ωB97X-D3(BJ) predicts that RuO4 + H2 → RuO2(OH)2 (addition, gas phase) has a ΔS‡ (298 K, 1 bar, singlet path, vs. separated reactants) of -110.5 J/(mol K) and a zero-point vibrational energy contribution to the enthalpy of activation from separated reactants along the singlet path of 9.0 kJ mol⁻¹.

ωB97X-D3(BJ) predicts that the ligand redistribution Ga(CH3)3(g) + BCl3(g) → Ga(CH3)2Cl(g) + BCl2CH3(g) has a ΔS‡ (298 K, 1 bar, singlet path, vs. separated reactants) of -174.1 J/(mol K) and a zero-point vibrational energy contribution to the enthalpy of activation from separated reactants along the singlet path of 6.0 kJ mol⁻¹.

ωB97X-D3(BJ) gives the bimolecular gas-phase exchange reaction SiH3N(CH3)2 + Zn(C2H5)2 → SiH2(CH2CH3)(N(CH3)2) + ZnH(C2H5) a ΔS‡ (298 K, 1 bar, singlet path, vs. separated reactants) of -206.4 J/(mol K) and a zero-point vibrational energy contribution to the enthalpy of activation from separated reactants along the singlet path of 5.1 kJ mol⁻¹.

ωB97X-D3(BJ) gives the gas-phase ligand exchange Mo(N(CH3)2)4 + SiH2Cl2 → Mo(N(CH3)2)3Cl + SiH2ClN(CH3)2 a ΔS‡ (298 K, 1 bar, singlet path, vs. separated reactants) of -192.2 J/(mol K) and a zero-point vibrational energy contribution to the enthalpy of activation from separated reactants along the singlet path of 8.7 kJ mol⁻¹.

ωB97X-D3(BJ) predicts that the gas-phase reaction HfCpCl3 + Si(NH2)4 → Hf(NHSi(NH2)3)CpCl2 + HCl (second reactant: a molecular model of an amino group; surface modeled: silicon nitride) (remark: another of the model's groups binds in the highest saddle, which may lie too low) has a ΔS‡ (298 K, 1 bar, singlet path, vs. separated reactants) of -206.5 J/(mol K) and a zero-point vibrational energy contribution to the enthalpy of activation from separated reactants along the singlet path of -2.5 kJ mol⁻¹.

ωB97X-D3(BJ) predicts that the gas-phase conversion of SiH3N(CH3)2 to CH3N(CH3)SiH2SiH3 via silylation by SiH4 with release of H2 has a ΔS‡ (298 K, 1 bar, singlet path, vs. separated reactants) of -151.7 J/(mol K) and a zero-point vibrational energy contribution to the enthalpy of activation from separated reactants along the singlet path of 3.2 kJ mol⁻¹.

ωB97X-D3(BJ) gives MoOF4 + SiH2Cl2 → Mo(SiH2ClO)ClF4 (addition, gas phase) a ΔS‡ (298 K, 1 bar, singlet path, vs. separated reactants) of -173.8 J/(mol K) and a zero-point vibrational energy contribution to the enthalpy of activation from separated reactants along the singlet path of 4.2 kJ mol⁻¹.

ωB97X-D3(BJ) gives the gas-phase conversion of InF3 to In(SiH3)F2 via silylation by SiH4 with release of HF a ΔS‡ (298 K, 1 bar, singlet path, vs. separated reactants) of -122.9 J/(mol K) and a zero-point vibrational energy contribution to the enthalpy of activation from separated reactants along the singlet path of -3.7 kJ mol⁻¹.

ωB97X-D3(BJ) predicts that the ligand redistribution SiH3N(CH3)2(g) + AlI3(g) → SiH2IN(CH3)2(g) + AlHI2(g) has a ΔS‡ (298 K, 1 bar, singlet path, vs. separated reactants) of -183.8 J/(mol K) and a zero-point vibrational energy contribution to the enthalpy of activation from separated reactants along the singlet path of 4.9 kJ mol⁻¹.

ωB97X-D3(BJ) gives the gas-phase abstraction Ru(EtCp)(dmpd) + OH → Ru(CH3C(CH2)CHC(CH2)CH2)(EtCp) + H2O (dmpd: 2,4-dimethylpentadienyl) an entropy change from separated reactants to the transition state on the doublet potential energy surface at 298 K and 1 bar of -151.1 J/(mol K) and a ZPE correction to the doublet barrier height measured from the isolated reactants of -4.5 kJ mol⁻¹.

ωB97X-D3(BJ) predicts that the gas-phase addition CrO2Cl2 + CH3OH → CrO(CH3O)(OH)Cl2 has a ΔS‡ (298 K, 1 bar, singlet path, vs. separated reactants) of -166.9 J/(mol K) and a zero-point vibrational energy contribution to the enthalpy of activation from separated reactants along the singlet path of -5.7 kJ mol⁻¹.

ωB97X-D3(BJ) predicts that the gas-phase reaction Al(CH3)3 + Si(OH)2(OSiH3)2 → Al(OSi(OH)(OSiH3)2)(CH3)2 + CH4 (second reactant: a molecular model of a geminal silanol; surface modeled: silica) has a ΔS‡ (298 K, 1 bar, singlet path, vs. separated reactants) of -185.4 J/(mol K) and a zero-point vibrational energy contribution to the enthalpy of activation from separated reactants along the singlet path of -2.0 kJ mol⁻¹.